| Formula | Symmetry | Case | Functional | Remark | Result |
|---|---|---|---|---|---|
| LaCuGaAl2 | Imm2 | - | mBEEF | doubtful: it includes the strain energy of another functional's geometry | formation energy -0.55 eV per atom |
| Pt3SeS5 | R3 | - | MS2 | doubtful: it includes the strain energy of another functional's geometry | formation energy -0.34 eV per atom |
| Ru2Cu | I4/mmm | - | LDA | - | electronic density of states near the Fermi level (within about 0.2 eV) 0.743 states/eV per atom; average Fermi velocity 4.976 10⁵ m/s |
| CsNO3 | Pmmn | (100) plane strained biaxially by +2% | SOGGA | - | calculated lowest direct bandgap 3.094 eV |
| SrN3Cl | P2_1/m | - | r²SCAN | - | highest Γ-point phonon frequency of the simulation cell 2164 cm^-1 |
| AgCuF6 | R-3 | - | r²SCAN | - | wavenumber of the lowest-lying optical phonon at the Brillouin zone centre (negative if imaginary) 132.7 cm^-1 |
| MgAl2O4 spinel | Fd-3m | -2.4% biaxial strain in the (111) plane | LDA | - | calculated lowest direct bandgap 5.556 eV |
| ordered MnS0.75Te0.25 | Cm | fixed Cd4S3Te cell | r²SCAN | - | calculated band-gap energy 0.69 eV |
| LiAgGeO3 | P212121 | - | r2SCAN+D3(BJ) | doubtful: the cell and its end members may not have kept one structure | mixing energy relative to Ag2GeO3 and Li2GeO3 in the P212121 structure -13.23 meV atom⁻¹ |
| ordered Sn0.25Si0.25Ge0.5 | P3m1 | pressure: 1.5 GPa | r2SCAN+SOC | - | electronic density of states near the Fermi level (within about 0.2 eV) 0.051 states/eV per atom |
| RbAg2YCl6 | R-3 | - | r²SCAN | without LO-TO splitting | highest-frequency Γ mode without LO–TO splitting 253 cm^-1 |
| ZnSnPAs | R3m | - | r2SCAN-L | - | calculated lowest direct bandgap 0.186 eV |